First-principles data

When I incorporated on the Te sublattice in francium zinc telluride Fr2ZnTe2 (C2/c, no. 15) (1 of 12 replaced) is calculated with PET-MAD-S 1.6 (machine-learned potential), the substitution energy is -0.1 eV.